According to B2GP-PLYP-D3(BJ)//ωB97X-D3(BJ), the gas-phase dissociative ionization e⁻ + EtCOMe → CH3CHC(O)CH3⁺ (rearranged) + H + 2 e⁻ (parent molecule: 2-butanone) (remark: this method's mean absolute error is over its lab check's limit) has a thermochemical threshold energy at 0 K of 10.69 eV.
At the r²SCAN+rVV10 level, centrosymmetric orthorhombic (Pbcn) HfO2 with Ce dopants on 6.25% of the metal sites (Hf30Ce2O64 SQS supercell, one configuration, matched to the polar phase's (111) plane at +3% biaxial strain, own lowest-energy orientation) (remark: not checked against measurements) shows an energy relative to the polar Pca21 film of 27.8 meV per formula unit.
At the RPBE on rescaled r²SCAN geometries level, a freestanding 1.09 nm thick membrane with (110) surface orientation, made of Ir (Fm-3m) (8 atomic layers thick, top surface covered by an ordered nitrogen overlayer at 9.5 atoms nm⁻²) shows a density of states at the Fermi level (per atom of the conductor) of 1.24 states/(eV atom).
According to ωB97M-V/C-PCM//B3LYP-D4, the aqueous cleavage of the Ge-H bond of Ge(GeH3)2(SiH3)-H (a cluster model of SiGe) by HF (3 further explicit waters, etchant at 1 mol/L, direct path with no adduct) (remark: this method missed its lab check; ωB97M-V's barriers for Ge and SiGe are far above those from measured etch rates) has a Gibbs energy barrier at 25 °C (largest rise from the reactants or any minimum reached first) of 172.6 kJ/mol and a log10 of the Eyring rate per bond in s⁻¹ (25 °C, 1 mol/L of etchant) of -17.4.